We ran r²SCAN ΔSCF on r²SCAN+rVV10 geometries on an N atom (in C6H18HfN3; bonded to 2 C and Hf, and to Ti of the surface) of the adsorbed product of the step Hf(NMe2)4 → Hf(NMe2)3* + NMe2* on bare rutile TiO2(110) (coverage 0.87 per nm²) (remark: not checked against measurements; the product may have lower forms) and found that its core-level N 1s binding-energy shift (relative to N bonded to 2 C and Hf in gaseous Hf(NMe2)4) is 0.95 eV, its initial-state part of the N 1s shift (relative to N bonded to 2 C and Hf in gaseous Hf(NMe2)4) is 2.47 eV and its final-state (screening) part of the N 1s shift (relative to N bonded to 2 C and Hf in gaseous Hf(NMe2)4) is -1.52 eV.
When an N atom (bonded to 2 H and 2 C) of intact adsorbed HNMe2 on O-terminated TiN(111) (1 ML of O on the sites of the next N layer, with H on one third of the O atoms) (θ = 1.08 nm⁻²) is calculated with r²SCAN ΔSCF on r²SCAN+rVV10 geometries (remark: not checked against measurements; an idealized termination; at best metastable, as a reacted form is lower; the hole is probably overscreened in this small cell), the core-level N 1s binding-energy shift (relative to N bonded to H and 2 C in gaseous HNMe2, after adding the adsorbate-free surface's work function) is 0.39 eV and the final-state (screening) part of the N 1s shift (relative to N bonded to H and 2 C in gaseous HNMe2, after adding the adsorbate-free surface's work function) is -2.00 eV.
When an N atom (in NH2; bonded to 2 H, and to O of the surface; accepting an H bond from O) of reacted NH (turned into NH2 (with H from the slab, on O)) on hydroxylated α-Al2O3(0001) surface with 15.3 bridging OH groups per nm² (θ = 0.73 nm⁻²) is calculated with r²SCAN ΔSCF on r²SCAN+rVV10 geometries (remark: not checked against measurements; other products may be lower), the core-level N 1s binding-energy shift (relative to N bonded to 3 H in gaseous NH3) is -0.99 eV, the initial-state part of the N 1s shift (relative to N bonded to 3 H in gaseous NH3) is 1.04 eV and the final-state (screening) part of the N 1s shift (relative to N bonded to 3 H in gaseous NH3) is -2.03 eV.
When an N atom (bonded to 2 H and C, and to Ru of the surface) of intact adsorbed aniline on bare Ru(0001) (coverage 0.99 per nm²) is calculated with r²SCAN ΔSCF on r²SCAN+rVV10 geometries (remark: not checked against measurements), the core-level N 1s binding-energy shift (relative to N bonded to 2 H and C in gaseous aniline, after adding the adsorbate-free surface's work function) is 0.32 eV, the initial-state part of the N 1s shift (relative to N bonded to 2 H and C in gaseous aniline, after adding the adsorbate-free surface's work function) is 3.15 eV and the final-state (screening) part of the N 1s shift (relative to N bonded to 2 H and C in gaseous aniline, after adding the adsorbate-free surface's work function) is -2.83 eV.
When an N atom (bonded to 2 C and Si, and to Al of the surface) of intact adsorbed SiMe3(NMe2) on adsorbate-free Al(111) (θ = 0.91 nm⁻²) is calculated with r²SCAN ΔSCF on r²SCAN+rVV10 geometries (remark: not checked against measurements; the hole is probably overscreened in this small cell), the core-level N 1s binding-energy shift (relative to N bonded to 2 C and Si in gaseous SiMe3(NMe2), after adding the adsorbate-free surface's work function) is 0.47 eV and the final-state (screening) part of the N 1s shift (relative to N bonded to 2 C and Si in gaseous SiMe3(NMe2), after adding the adsorbate-free surface's work function) is -2.32 eV.
We ran HSE06 ΔSCF on r²SCAN+rVV10 geometries on an N atom (bonded to 2 C and Si, and to Hf of the surface) of intact adsorbed trimethyl(pyrrolidino)silane on amorphous HfO2 with 6.7 OH per nm² (coverage 0.84 per nm²) (remark: not checked against measurements; one small patch, and a learned potential made the glass) and found that its core-level N 1s binding-energy shift (relative to N bonded to 2 C and Si in gaseous SiMe3(NC4H8)) is -0.07 eV.
When an N atom (bonded to 3 Si at 1.70 to 1.71 Å; 3.3 Å from the defect's centre; 5.6 Å into the amorphous Si3N4 from the interface) at a Si dangling bond (backed by three N) (charge -1; 6.9 Å into the amorphous Si3N4 from the interface) in a stack of SiO2 on Si3N4 is calculated with PBEsol ΔSCF on HSE06 geometries (remark: atoms' shifts narrowly missed their lab check; one small model of the interface), the core-level N 1s binding-energy shift (relative to the mean line inside the amorphous Si3N4 without the defect) is -0.72 eV, the initial-state part of the N 1s shift (relative to the mean line inside the amorphous Si3N4 without the defect) is -0.84 eV and the final-state (screening) part of the N 1s shift (relative to the mean line inside the amorphous Si3N4 without the defect) is 0.12 eV.
When an N atom (bonded to 3 Si at 1.70 to 1.73 Å; 6.1 Å from the defect's centre; 1.9 Å into the amorphous Si4O5N2 from the interface) at a Si vacancy (charge -1; spin moment 1 μB; 1.8 Å into the Si from the interface) in a stack of Si4O5N2-on-silicon system with (001) substrate orientation is calculated with r²SCAN ΔSCF on HSE06 geometries (remark: atoms' shifts narrowly missed their lab check; one small model of the interface; the mean of any spin-split line), the core-level N 1s binding-energy shift (relative to the same atom without the defect) is -0.18 eV.
When an N atom (in C7H12HfNS; bonded to 2 C and Hf) of the adsorbed product of the step O-Hf(C5H5)(NMe2)2* + H2S → O-Hf(C5H5)(NMe2)(SH)* + HNMe2 (earlier: HfCp(NMe2)3 binds at O-H and loses NMe2 as HNMe2) on α-cristobalite SiO2(101) surface with 4.9 single silanol groups per nm² (θ = 0.61 nm⁻²) is calculated with r²SCAN ΔSCF on r²SCAN+rVV10 geometries (remark: not checked against measurements; the product may have lower forms), the core-level N 1s binding-energy shift (relative to N bonded to 2 C and Hf in gaseous HfCp(NMe2)3) is 0.44 eV, the initial-state part of the N 1s shift (relative to N bonded to 2 C and Hf in gaseous HfCp(NMe2)3) is 1.02 eV and the final-state (screening) part of the N 1s shift (relative to N bonded to 2 C and Hf in gaseous HfCp(NMe2)3) is -0.58 eV.
When the Si_Al–V_Al center in AlN (charge -2, atom: N with 3 Al at 1.78 to 1.80 Å, 2.1 Å from the defect) is calculated with HSE06 ΔSCF on r²SCAN geometries (remark: such values missed their lab check), the core-level N 1s binding-energy shift (relative to the perfect crystal) is -2.67 eV.
When an N atom (bonded to 1 N at 1.32 Å and 3 Ti at 1.93 to 2.00 Å; 2.5 Å from the defect's centre; 0.3 Å into the electrode from the electrode's outer plane) at interstitial O (2.3 Å into the electrode from the electrode's outer plane) in a stack of TiN(001)/m-HfO2(010)/TiN(001) stack with 3.7 extra O atoms per nm² is calculated with PBEsol ΔSCF on r²SCAN geometries (remark: atoms' shifts narrowly missed their lab check; one small model of the interface; includes a wider rearrangement of the stack; atoms move off their sites), the core-level N 1s binding-energy shift (relative to the same atom without the defect) is 0.60 eV, the initial-state part of the N 1s shift (relative to the same atom without the defect) is 0.28 eV and the final-state (screening) part of the N 1s shift (relative to the same atom without the defect) is 0.32 eV.
When an N atom (in C4H13NSi2; bonded to H and 2 Si, and to Rh of the surface) of reacted SiMe3(NHSiMe3) (split into C4H13NSi2 (on Rh) and 2 × CH3 (on Rh)) on bare Rh(111) (coverage 1.01 per nm²) is calculated with PBEsol ΔSCF on r²SCAN+rVV10 geometries (remark: not checked against measurements; other products may be lower), the core-level N 1s binding-energy shift (relative to N bonded to H and 2 Si in gaseous SiMe3(NHSiMe3), after adding the adsorbate-free surface's work function) is 0.23 eV.